| Formula | Space group | Case | measured | Functional | Remark | Result |
|---|---|---|---|---|---|---|
| Ta4Pd3Pt3 | Cmmm | - | - | vdW-DF2 | - | electronic DOS in a window of about ±0.4 eV centered on the Fermi energy 0.786 states/eV per atom; energy of mixing ΔE_mix (reference states: Ta2Pd3 and Ta2Pt3, both in space group I4/mmm) -13.54 meV/atom |
| YSc3S4 | No. 221 | - | - | HSE06 hybrid DFT | - | electronic DOS in a window of about ±0.4 eV centered on the Fermi energy 0.403 states/eV per atom |
| MnS2 | R-3m | - | MnS2 (Pa-3): ordered moment 5 μB (for Mn, 4.2 K) | DFT-LDA | - | electronic DOS in a window of about ±0.4 eV centered on the Fermi energy 0.525 states/eV per atom; spin polarization near the Fermi level -26.61 %; highest spin moment of any atom 2.719 Bohr magnetons |
| YAu2In | No. 139 | - | - | HSE06 hybrid DFT | - | electronic DOS in a window of about ±0.4 eV centered on the Fermi energy 0.346 states/eV per atom |
| MnPtNi2 | No. 12 | - | - | SOGGA | - | electronic DOS in a window of about ±0.4 eV centered on the Fermi energy 1.055 states/eV per atom; spin polarization near the Fermi level 20.90 %; highest spin moment of any atom 3.256 Bohr magnetons |
| La6Sc2SO | Fm-3m | - | - | HSE06 hybrid DFT | - | electronic DOS in a window of about ±0.4 eV centered on the Fermi energy 0.934 states/eV per atom; G_VRH 27.48 GPa; E_VRH 69.99 GPa; frequency of the highest optical mode at Γ in the computed cell 322.9 cm^-1; ν_VRH 0.274; vL (polycrystal) 4.092 km s⁻¹ |
| Ta2Si | No. 140 | - | - | r2SCAN meta-GGA | - | electronic DOS in a window of about ±0.4 eV centered on the Fermi energy 0.547 states/eV per atom |
| CaPd2As3P | Imm2 | - | - | DFT (PBEsol) | - | electronic DOS in a window of about ±0.4 eV centered on the Fermi energy 0.305 states/eV per atom; frequency of the highest optical mode at Γ in the computed cell 409.5 cm^-1 |
| antiperovskite Mn3ZnN | Pm-3m | - | ordered moment 0.617 μB (cubic, for Mn, 4.2 K, Mn I site) | r2SCAN meta-GGA | doubtful: two programs disagree under PBEsol | electronic DOS in a window of about ±0.4 eV centered on the Fermi energy 0.376 states/eV per atom; highest spin moment of any atom 3.257 Bohr magnetons |
| ordered Mg0.75Cd0.25Ge2 | No. 166 | - | - | WC | - | electronic DOS in a window of about ±0.4 eV centered on the Fermi energy 0.257 states/eV per atom |
| BaSr2ZrAl2O9 | No. 164 | biaxially strained by +1% in the (0001) plane, cell otherwise fixed | - | HSE06 hybrid DFT | - | electronic DOS in a window of about ±0.4 eV centered on the Fermi energy 0.457 states/eV per atom; energy relative to the unstrained structure 2.920 meV/atom; average in-plane stress (σxx + σyy)/2 (tensile > 0) 3.647 GPa |
| Cu3ZnO4 | P-43m | - | - | HSE06 hybrid DFT | - | electronic DOS in a window of about ±0.4 eV centered on the Fermi energy 0.515 states/eV per atom; frequency of the highest optical mode at Γ in the computed cell 542.5 cm^-1 |
| AlB2-type TiB2 | No. 191 | - | - | DFT-LDA | - | electronic DOS in a window of about ±0.4 eV centered on the Fermi energy 0.144 states/eV per atom |
| Ru4Zn3NiP4 | No. 215 | - | - | DFT-LDA | doubtful | electronic DOS in a window of about ±0.4 eV centered on the Fermi energy 0.548 states/eV per atom |
| Ca2La4Sn2CN | No. 139 | - | - | r2SCAN meta-GGA | - | electronic DOS in a window of about ±0.4 eV centered on the Fermi energy 0.318 states/eV per atom; frequency of the highest optical mode at Γ in the computed cell 403.2 cm^-1 |
| Hf3Nb5Ru4 | No. 139 | -1% uniaxial strain parallel to [001] | - | HSE06 hybrid DFT | - | electronic DOS in a window of about ±0.4 eV centered on the Fermi energy 0.448 states/eV per atom |
| RhNiMgIn | No. 47 | - | - | WC | - | electronic DOS in a window of about ±0.4 eV centered on the Fermi energy 0.381 states/eV per atom |
| AlIn5P6 | No. 162 | - | - | SCAN | - | electronic DOS in a window of about ±0.4 eV centered on the Fermi energy 0.323 states/eV per atom |
| SnCGeSi5 | Pmm2 | - | - | r2SCAN meta-GGA | - | electronic DOS in a window of about ±0.4 eV centered on the Fermi energy 0.084 states/eV per atom; frequency of the highest optical mode at Γ in the computed cell 669.2 cm^-1; energy of mixing ΔE_mix (reference states: Sn2GeSi5 and C2GeSi5, both in space group Pmm2) 156.3 meV/atom |
| Co2Al2PbSi | Imma | - | - | HISS | - | electronic DOS in a window of about ±0.4 eV centered on the Fermi energy 0.202 states/eV per atom; spin polarization near the Fermi level 15.09 %; highest spin moment of any atom 0.885 Bohr magnetons |
| MnCd3O4 | No. 47 | - | - | MS-PBEl | - | electronic DOS in a window of about ±0.4 eV centered on the Fermi energy 0.095 states/eV per atom; highest spin moment of any atom 4.469 Bohr magnetons |
| L12 CrPd3 | - | -1% uniaxial strain parallel to [001] | - | r²SCAN+rVV10 | - | electronic DOS in a window of about ±0.4 eV centered on the Fermi energy 1.091 states/eV per atom; highest spin moment of any atom 3.530 Bohr magnetons; energy relative to the unstrained structure 0.449 meV/atom; σ (uniaxial, tension positive) -1.003 GPa |
| MoW2RuCN | Imm2 | - | - | optB88-vdW | - | electronic DOS in a window of about ±0.4 eV centered on the Fermi energy 0.597 states/eV per atom |
| In2AlN2Sb | No. 156 | - | - | AM05 | doubtful | electronic DOS in a window of about ±0.4 eV centered on the Fermi energy 0.185 states/eV per atom |